* doubly H-occupied O vacancy in a-InGaZnO4 (quench rate 270×10¹² K/s): DD-PBE0 (remark: a learned potential made the glass; not checked against measurements) SD over sites of the lowest one-hop barrier, H moving among the metal atoms, q = 0 0.66 eV, standard deviation across sites of the minimum single-step activation energy for 2 M–H → M–H + OH (M = metal, q = 0) 0.39 eV